Calculations on K2MgCrF6 (I4/mmm) (at 5 GPa) with B3LYP yield a calculated band gap of 4.2 eV. Calculations on Mo3STe7W (P3m1) with rev-vdW-DF2 yield a calculated band gap of 0.0 eV. With DFT-LDA, we obtain for AlCdInO4 (Imma) ((001)-plane biaxial strain: +4.5%) a calculated band gap of 1.0 eV. Calculations on antiperovskite CGaMn3 (AFM, alternating (111) planes) with BLYP yield a calculated band gap of 0.0 eV.